Simulation summary

At the HSE level, a Li-on-Al substitution in Ti2AlN in P63/mmc, no. 194 (sublattice concentration 1/8) shows a density of states within about 0.4 eV of the Fermi level of 0.345 states/eV per atom.
According to HSE, a neutral La vacancy in La2Pd3AuAs4 in P-4m2, no. 115 (supercell of 30 atoms) has a density of states within about 0.4 eV of the Fermi level of 0.302 states/eV per atom.
According to GGA-PBEsol, Mn2Co3Ga in P-3m1 has a density of states within about 0.4 eV of the Fermi level of 0.711 states/eV per atom, a spin polarisation near the Fermi level of 71.28 % and a largest spin moment on one atom of 2.634 μB.
According to r²SCAN+rVV10, Heusler Co2MnGa has a density of states within about 0.4 eV of the Fermi level of 0.763 states/eV per atom, a spin polarisation near the Fermi level of 11.40 % and a largest spin moment on one atom of 2.974 μB. When it is measured, the ordered moment is 3 μB (L21, for Mn).
At the r²SCAN+SOC level, a Mg-on-Ir substitution in Nb3Ir in Pm-3n, no. 223 (sublattice concentration 1/8) shows a density of states within about 0.4 eV of the Fermi level of 0.727 states/eV per atom.
At the HSE level, ordered ScSe0.8S0.2 in I4/m, no. 87 shows a density of states within about 0.4 eV of the Fermi level of 0.329 states/eV per atom.
At the GGA-PBEsol level, LaYRu2Si2 in P4mm, no. 99 shows a density of states within about 0.4 eV of the Fermi level of 0.668 states/eV per atom, a shear modulus (Hill average) of 50.57 GPa, a Young's modulus (Hill average) of 128.2 GPa, an elastic constant C11 of 204.5 GPa, an elastic constant C12 of 74.79 GPa and an elastic constant C13 of 54.00 GPa.
At the mTASK level, Co substituting for Ir in Cr3Ir in Pm-3n (25% Co) shows a density of states within about 0.4 eV of the Fermi level of 1.177 states/eV per atom.